Simulation summary

Formula  Space group  System  Theory  Remark  Result
Cu₂ZnSiS₂Se₂  No. 42  -  DFT (LDA)  -  reciprocal of the direction-averaged inverse hole effective mass 0.377 m_e
TeBr  No. 12  -  rev-vdW-DF2  -  cell volume per atom 33.2 A^3/atom
Ag₄Zn₂SnSiO₈  No. 1  -2.4% biaxial (100) strain at constant perpendicular cell length  DFT-PBEsol  -  energy relative to the unstrained structure 12.71 meV per atom; average in-plane stress (tensile positive) -6.150 GPa
GeSc₂S₄  No. 12  -  DFT (r2SCAN)  -  formation energy per atom -1.57 eV atom⁻¹
Ga₃AlPAs₃  No. 156  +2% biaxial (10-10) strain at constant perpendicular cell length  DFT-PBEsol  -  reciprocal of the direction-averaged inverse hole effective mass 0.118 m_e; energy relative to the unstrained structure 9.142 meV per atom; average in-plane stress (tensile positive) 3.308 GPa
NbVRh₆  No. 187  -  DFT (r2SCAN)  without LO-TO splitting  highest-frequency Γ mode without LO–TO splitting 252 cm^-1
In₂BiAs  No. 115  -  PBEsol+D3  -  elastic modulus C44 21.29 GPa; ν_VRH 0.340; isotropic aggregate VP 3.261 km s⁻¹; shear sound speed (polycrystalline) 1.606 km s⁻¹; Debye temperature from elastic constants 169.3 K
FeCo₃Pt  No. 11  at p = 12 GPa  EAM (force field)  -  cell volume per atom 11.0 A^3/atom
BaSrNi₂Zn₂Ge₄  No. 21  -  DFT (r2SCAN)  -  maximum distance from Sr to its first-shell neighbors 3.390 Å
CTe₂  No. 136  at p = 2 GPa  r2SCAN+rVV10  -  cell volume per atom 29.9 A^3/atom
Pt₅Ag  No. 123  +1.6% (100) biaxial strain  DFT (LDA)  -  theoretical electronic band gap 0.00 eV
Ga₅AgSeS₇  No. 160  -  DFT (r2SCAN)  -  cell volume per atom 19.6 A^3/atom
cubic perovskite BaVO₃  -  +3% uniaxial strain parallel to [111]  LAK  -  DOS near EF (about ±0.2 eV) 0.308 states/eV per atom; near-EF spin polarization 99.96 %
Zr₂CoNiSi₂  No. 12  -1.5% uniaxial strain parallel to [100]  DFT (r2SCAN)  -  lattice constant a 9.484 Å; b-axis lattice constant 3.623 Å; cell length c 5.091 Å; ρ 6.763 g cm⁻³; ⟨dNN⟩ 2.459 Å; shortest bond length from Co to its first coordination sphere 2.326 Å
4H-SnS₂  -  at p = 6 GPa  r2SCAN+rVV10  -  cell volume per atom 20.4 A^3/atom
BaFe2Si  P63/mmc  -  DFT (r2SCAN)  doubtful  cell volume per atom 21.6 A^3/atom
NiAg8  I4/mmm  -  MACE-MPA-0 (machine-learned potential)  without LO-TO splitting  highest-frequency Γ mode without LO–TO splitting 148 cm^-1
KHgO  No. 12  -  DFT-PBEsol  -  average distance from the O site to its 7 nearest neighbors 2.685 Å
Sc3Zr3MnSb2  P-62m  at 2 GPa  DFT-PBEsol  -  DOS near EF (about ±0.2 eV) 1.247 states/eV per atom; near-EF spin polarization 4.91 %; highest spin magnetic moment among all atomic sites 0.418 μ_B
CuP₂VS₆  No. 13  -  r2SCAN+D3(BJ)  not the ground state  average distance from the Cu site to its 6 nearest neighbors 2.536 Å
NiAuAgIn₂  No. 156  -1% uniaxial strain parallel to [11-20]  DFT (r2SCAN)  -  DOS near EF (about ±0.2 eV) 0.457 states/eV per atom; energy relative to the unstrained structure 0.253 meV per atom; applied uniaxial stress (σ > 0 for tension) -0.323 GPa
Mn2Al3Ga3  C222  -  v2-sregTM  -  DOS near EF (about ±0.2 eV) 0.300 states/eV per atom; near-EF spin polarization 50.83 %; highest spin magnetic moment among all atomic sites 1.950 μ_B
Ni2Cu7  Immm  -  DFT-PBEsol  without LO-TO splitting  highest-frequency Γ mode without LO–TO splitting 274 cm^-1
In3Ga2N5  C2/m  -  PET-OMAD-S (machine-learned potential)  -  minimum optical phonon frequency ω_min at the Γ point (imaginary modes negative) -139.8 cm^-1
CrAl  Pm-3m  -  CHGNet 0.3.0 (machine-learned potential)  not the ground state  G_Hill 18.64 GPa; isotropic Young's modulus in the Voigt–Reuss–Hill (VRH) scheme 53.14 GPa; elastic modulus C11 126.7 GPa; elastic modulus C12 114.9 GPa; elastic modulus C44 38.16 GPa; ν_VRH 0.425
LaTlSeTe  P-6m2  -  DFT (r2SCAN)  doubtful  average electron effective mass 1.32 m_e
Ca₂HfGeO₆  No. 87  -  MS2  -  theoretical electronic band gap 4.80 eV
Mo2Pt2Se5Te3  P3m1  -  rVV10  -  DOS near EF (about ±0.4 eV) 0.592 states/eV per atom
Na₂ScBiSe₂S₂  No. 10  -  hybrid DFT (HSE06)  -  theoretical direct gap Eg,dir 2.704 eV; median energy of optical transitions 5.290 eV
Sn₂Pt₃SSe₉  No. 8  -  HSE06+D3  -  cell volume per atom 23.2 A^3/atom
Nb₂W₂S₇Se  No. 156  -  DFT (LDA)  -  DOS near EF (about ±0.4 eV) 0.379 states/eV per atom
CoWSb₂  No. 194  -  DFT-PBEsol  -  cell volume per atom 18.0 A^3/atom